Calculated properties

CdBeZn2S4 in P3m1, No. 156 / PET-OMat-S (machine-learned potential) / lowest optical phonon at the zone centre (negative if imaginary) 42.02 cm⁻¹